| Compound | Case | Functional | Remark | Result |
|---|---|---|---|---|
| 3-layer stack of α-In2Se3-type In2S3 (fourfold side down) in AbBcA BcCaB CaAbC stacking | stacking sequence read from the bottom up, capital letters denote anions | optB86b-vdW | not checked against measurements; rough, as the gap is nearly or fully closed | change in electrostatic potential from the bottom vacuum to the top vacuum -2827.8 mV; P_2D (out of plane, positive upward) -25.038 pC/m |
| bilayer of PtSSe (S-Pt-Se from the bottom) on GaS midway between AbbA BcA and AbbA CaB stacking | stacking written from the bottom layer up, anion sites capitalized, lattice mismatch fully accommodated by strain | HSE06-D3(BJ) on r2SCAN+rVV10 geometries | not checked against measurements | change in electrostatic potential from the bottom vacuum to the top vacuum 669.2 mV |
| a bilayer of MoSiGeN4 (N-Si-N-Mo-N-Ge-N from the bottom) on WSi2N4 in AbBcBbA AcCbCcA stacking | sites lettered from the bottom, anions in capitals, strained to a common lattice | HSE06-D3(BJ) on r2SCAN+rVV10 geometries | not checked against measurements | change in electrostatic potential from the bottom vacuum to the top vacuum -582.3 mV |
| bilayer of GaSe-type Ga2SSe (Se-Ga-Ga-S from the bottom) on GaSe in AbbA CbbC stacking | stacking written from the bottom layer up, anion sites capitalized, lattice mismatch fully accommodated by strain | optB86b-vdW | not checked against measurements | change in electrostatic potential from the bottom vacuum to the top vacuum -263.5 mV; frequency of the shearing vibration between rigid layers 13.9 cm-1; rigid-layer breathing mode frequency 25.1 cm-1 |